Computed values

[SevenNet-l3i5 (machine-learned potential)] HgAlBSnO6 in R3 (remark: doubtful: the cell and its end members may not have kept one structure): excess enthalpy over a mechanical mixture of R-3 HgB2SnO6 and R-3 HgAl2SnO6 = 138.9 meV/atom